Calculated properties

HSE06 gives Tl6AsCl3 (R-3c) a theoretical min. direct gap of 0.51 eV.

HSE06 predicts that MgGaSe2Br (P63mc) has a theoretical min. direct gap of 1.98 eV.

r²SCAN+rVV10 gives KYTe2 (R-3m) a theoretical min. direct gap of 2.54 eV.

HSE06 gives Cs2CuO2 (I4/mmm) a theoretical min. direct gap of 2.10 eV and a theoretical density of 4.46 g/cc.